DFT results

With r2SCAN+rVV10, we obtain for the (10-13) surface of Hg3AsS4Cl (P63mc) a surface energy of 0.41 J/m2.